First-principles data

HSE gives an In atom (bonded to 5 O at 2.11 to 2.25 Å; 2.4 Å from the defect's centre; 0.1 Å into the amorphous In3GaZn2O8 from the interface) at an O vacancy (charge +2; 0.7 Å into the amorphous In3GaZn2O8 from the interface) in a stack of HfO2 on In3GaZn2O8 (both amorphous) (remark: one small model of the interface) an intrinsic-atomic-orbital (IAO) charge of In (ground state) of 1.19 e.
HSE gives an In atom (bonded to 4 O at 1.98 to 2.32 Å; 2.9 Å from the defect's centre; 1.6 Å into the amorphous SiO2 from the interface) at an O vacancy with added N (charge +5; 0.5 Å into the amorphous InGaZnO4 from the interface) in a stack of SiO2 on InGaZnO4 (both amorphous) (remark: one small model of the interface; includes a wider rearrangement of the stack; an unsure alignment; atoms move off their sites; the passivant doesn't stay bonded at the defect) an intrinsic-atomic-orbital (IAO) charge of In (ground state) of 1.37 e.